Task: estimate the r²SCAN result for CsNbMoO6 (space group Ima2).
Answer: ε∞ 4.98, lowest zone-center optical phonon frequency -245 cm⁻¹ and highest phonon frequency at Γ with the non-analytical term correction 921 cm⁻¹

Task: estimate the r2SCAN, of the electrons alone result for beta-cesium tin bromide.
Answer: refractive index n 2.382 and birefringence magnitude 0.124

Q: What does r2SCAN+rVV10 give for YNbN₂ (space group P6₃/mmc, no. 194)?
A: The magnetization M is 0.00 μB per atom.

Task: estimate the r2SCAN+rVV10 result for TaOI₃ (tantalum oxytriiodide) (space group C2/m, no. 12).
Answer: volume per atom 31.0 Å³/atom

Task: estimate the r²SCAN result for AgScTe₄ (space group P2₁/c, no. 14).
Answer: density 6.17 g/cc, energy above the lowest-energy combination of other phases 41 meV atom⁻¹, E_coh 3.25 eV atom⁻¹ and D(EF) 0.15 per eV per atom

Task: estimate the PBEsol result for PdPb (space group P63/mmc).
Answer: density 12.12 g/cc and D(EF) 0.51 per eV per atom

Q: What does r2SCAN+rVV10 give for Na2CuP (space group Cmcm)?
A: The highest hole effective mass in any crystal direction is 1.50 m_0, the VB1–VB2 splitting at the VBM is 0.27 eV, the minimum interband spacing to the next-higher band over near-edge electron states is 0.10 eV, the minimum splitting between the top two valence bands near the VBM is 0.06 eV, the energy of the lowest opposite-spin conduction state above the conduction band minimum is 0.00 eV and the splitting between the spin-up and spin-down valence band maxima is 0.00 eV.

Q: What does r²SCAN give for NaAsSe2 (space group Pm)?
A: The formation enthalpy is -0.63 eV atom⁻¹.

Q: What does PBEsol, for the best-conducting or the mean polarisation give for HgNb₃S₆ (space group P6̄m2, no. 187) (wavelength: 555, thickness: 200) (remark: above a zero of ε1 at 1.28 eV that is too damped to count)?
A: The lowest plasmon energy for the most conductive or the average polarisation is 19.94 eV.

Task: estimate the r2SCAN+rVV10 result for YBeBr (space group P3̄m1, no. 164).
Answer: E_exf per unit area 14.2 meV/Å²

Q: What does r²SCAN give for Li₂Rh₂PdZn (space group P6̄m2, no. 187)?
A: The volume per atom is 13.5 Å³/atom.

Q: What does r²SCAN give for Ru₃SnC (space group Pm3̄m, no. 221)?
A: The formation enthalpy is 0.05 eV atom⁻¹.